Calculated properties

Q: What does r²SCAN+rVV10//rev-vdW-DF2 give for the reaction RuCp(CO)* → Ru(CO)* + (Cp)* on Ru(10-15) (remark: this method puts whole depositions too far uphill)?
A: The surface reaction energy ΔE, each adsorbate in its own cell is 0.20 eV.

Task: estimate the scalar-relativistic Hartree-Fock result for the Li–Re pair (neutral atoms, isolated) (lowest electronic state found, relative to the separate atoms) (remark: not checked against measurements; lacks spin-orbit coupling, which matters here).
Answer: interaction energy at a separation of 1.3 Å 11.24 eV, interaction energy at a separation of 1.4 Å 8.619 eV, interaction energy at a separation of 1.5 Å 6.519 eV, interaction energy at a separation of 1.6 Å 5.017 eV, interaction energy at a separation of 1.8 Å 3.036 eV and interaction energy at a separation of 2 Å 1.851 eV

Task: estimate the DFT (r2SCAN) result for an O atom (bonded to 2 In and 1 Ga at 1.85 to 2.19 Å) in amorphous In-Ga-Zn-O (In:Ga:Zn = 2:1:1) (defect-free, quenched sample 7) (remark: such values missed their lab check; a learned potential made the glass).
Answer: ¹⁷O quadrupole coupling constant (C_Q) 5.19 MHz and electric-field-gradient (EFG) asymmetry η 0.05

Task: estimate the optB88-vdW//rev-vdW-DF2 result for CH$_{3}$C(CH$_{2}$)OH/Mo(110) (remark: the same calculation in rev-vdW-DF2 missed its lab check).
Answer: energy of adsorption (negative = exothermic) -1.82 eV and E$_{f}$ [CH$_{4}$(g)/H$_{2}$O(g)/H$_{2}$(g) reference] 1.49 eV

Task: estimate the HSE06-D3(BJ)//r²SCAN+rVV10 result for the reaction H* + H* → H2(g) (recombinative desorption) at neighbouring atoms of two dimers in one row (Si-H and Si-H) on otherwise clean silicon (001)-2×1 surface with one arsenic atom just beneath the site (2.36 nm² cell) (remark: r2SCAN+rVV10 missed its lab check on barriers; a bare dimer is flat rather than buckled in some state; its electronic state is in doubt; the path was followed in a higher electronic state).
Answer: ΔE‡ 2.38 eV and reverse barrier from the adsorbed products 0.14 eV

Task: estimate the TASK result for an N vacancy near the interface of Si$_{3}$N$_{4}$ deposited on the polar faces of Al$_{0.25}$Ga$_{0.75}$N (0.8 Å into the Al0.25Ga0.75N from interface 2, the N face, (000-1), of Al0.25Ga0.75N against Si3N4, at a site bonded to 3 Ga + 1 Si) (remark: one site in one model; one charge is only metastable; the same calculation in HSE06 missed its lab check).
Answer: trap energy E$_{T}$ − E$_{V}$ for the +2/+1 transition, with respect to the Al$_{0.25}$Ga$_{0.75}$N valence band -0.10 eV and trap energy E$_{T}$ − E$_{V}$ for the -1/-2 transition, with respect to the Al$_{0.25}$Ga$_{0.75}$N valence band 3.91 eV

Task: estimate the RPA+rSE@PBEsol//r²SCAN+rVV10 result for NH3 adsorbed on Si(111), with one F on each top Si atom (coverage 0.87 per nm², intact) (remark: not checked against measurements; an idealized termination).
Answer: adsorption energy, defined as E(adsorbate/surface) − E(surface) − E(free adsorbate) -0.41 eV

Task: estimate the HSE06 on r²SCAN geometries result for an H atom (neighbours Zn at 1.75 Å (which has 2 O), In at 1.80 Å (5 O); nearest O at 2.67 and 2.70 Å) at an O vacancy holding one H (charge -1; as H on metal; the missing O was bonded to 2 In, 1 Ga and 1 Zn; nearest metals Zn at 1.6 Å, In at 2.0 Å, In at 2.7 Å, Ga at 3.3 Å and Zn at 3.4 Å) in low-density non-crystalline InGaZnO$_{4}$ (mass density 5.53 g/cm³) (remark: such values missed their lab check, which had only other elements; a learned potential made the glass; metals trap two of the electrons, and in HSE06 such forms are almost never as stable as charge +1; includes a lasting rearrangement of the glass).
Answer: ²H quadrupole coupling C_Q (eQV_zz/h) 0.061 MHz and electric-field-gradient (EFG) asymmetry η 0.34